Simulation summary

Task: estimate the r2SCAN meta-GGA result for Co₂Si₂Th (space group No. 139).
Answer: bulk elastic modulus 157 GPa

Q: What does DFT (PBEsol) give for SmPd3Al9 (space group R32)?
A: The bulk elastic modulus is 111 GPa.

Q: What does r2SCAN+U give for Be₄CuO₅ (space group No. 131)?
A: The bulk elastic modulus is 213 GPa.

Q: What does r2SCAN meta-GGA give for Fe₂Rh₃Si (space group No. 12)?
A: The bulk elastic modulus is 231 GPa.

Q: What does r2SCAN+rVV10 give for Cs₁₀Sn₄Te₃ (space group No. 121)?
A: The bulk elastic modulus is 11 GPa.

Q: What does r2SCAN meta-GGA give for Nb6Mn6Zn2GeSi3 (space group P-6)?
A: The bulk elastic modulus is 147 GPa.

Q: What does r2SCAN meta-GGA give for Fe₃MnMo₄Si₄ (space group No. 6)?
A: The bulk elastic modulus is 203 GPa.

Task: estimate the r2SCAN meta-GGA result for Mn4Ga3Ge (space group R3).
Answer: bulk elastic modulus 76 GPa

Q: What does r2SCAN+U give for BiO₄W (space group No. 4)?
A: The bulk elastic modulus is 134 GPa.

Q: What does r2SCAN meta-GGA give for La₃O₆Sc (space group No. 148)?
A: The bulk elastic modulus is 130 GPa.

Q: What does r2SCAN meta-GGA give for Mn₆PdTa (space group No. 38)?
A: The bulk elastic modulus is 105 GPa.

Task: estimate the r2SCAN meta-GGA result for Gd₃O₂₄Y₁₃ (space group No. 1).
Answer: bulk elastic modulus 147 GPa

Q: What does r2SCAN+rVV10 give for AgAsAuIn₃Te₄ (space group No. 5)?
A: The bulk elastic modulus is 32 GPa.

Task: estimate the r2SCAN meta-GGA result for WRe2CN (space group R3m).
Answer: bulk elastic modulus 413 GPa

Task: estimate the r2SCAN+U result for O₅ScTi₂ (space group No. 9).
Answer: bulk elastic modulus 187 GPa

Q: What does r2SCAN meta-GGA give for FeMnZr (space group No. 115)?
A: The bulk elastic modulus is 102 GPa.

Q: What does r2SCAN meta-GGA give for FeNaO₃Zn (space group No. 9)?
A: The bulk elastic modulus is 99 GPa.

Q: What does r2SCAN meta-GGA give for AlH₄Y₃ (space group No. 123)?
A: The bulk elastic modulus is 77 GPa.

Q: What does r2SCAN+U give for AlCuFeLiO₄ (space group No. 156)?
A: The bulk elastic modulus is 151 GPa.

Q: What does DFT (PBEsol) give for Ge₄Os₄Ru₄Ti₃V (space group No. 215)?
A: The bulk elastic modulus is 268 GPa.

Task: estimate the r2SCAN+U result for Li₄Mn₃O₉Sn₂ (space group No. 185).
Answer: bulk elastic modulus 95 GPa

Task: estimate the r2SCAN meta-GGA result for Ti15CrCu8O4 (space group R-3m).
Answer: bulk elastic modulus 162 GPa

Q: What does r2SCAN+U give for F₅Fe₂O₂Sc (space group No. 14)?
A: The bulk elastic modulus is 91 GPa.

Task: estimate the r2SCAN+U result for CuF₈Mn₃ (space group No. 1).
Answer: bulk elastic modulus 95 GPa

Q: What does r2SCAN meta-GGA give for Mg2Mn2GeSi (space group P4mm)?
A: The bulk elastic modulus is 69 GPa.

Q: What does r2SCAN meta-GGA give for AlGe₂Mn₂SiSmY (space group No. 38)?
A: The bulk elastic modulus is 86 GPa.

Q: What does r2SCAN meta-GGA give for Mn₂Pt (space group No. 65)?
A: The bulk elastic modulus is 140 GPa.

Task: estimate the r2SCAN meta-GGA result for Be₂N₃P (space group No. 36).
Answer: bulk elastic modulus 231 GPa

Q: What does r2SCAN meta-GGA give for spinel MgSc2Se4 (space group Fd-3m)?
A: The bulk elastic modulus is 63 GPa.

Q: What does r2SCAN+U give for CaCrO₆SrTi (space group No. 7)?
A: The bulk elastic modulus is 186 GPa.

Q: What does r2SCAN meta-GGA give for Fe₅Li₃Te₁₀Y₂ (space group No. 12)?
A: The bulk elastic modulus is 49 GPa.

Task: estimate the r2SCAN+U result for LiMnO₂ (space group No. 15).
Answer: bulk elastic modulus 92 GPa